Simulation summary

| crystal | case | functional | remark | binding energy (positive if they attract) (La_Hf(0) + Sc_Hf(0) → La_Hf–Sc_Hf(0)) [eV] |
|---|---|---|---|---|
| m-hafnium oxide | complex of a Sc-on-Hf substitution and a La-on-Hf substitution (ScHf–LaHf) | HSE06 | the host may rearrange around La_Hf–Sc_Hf(0) | 1.26 |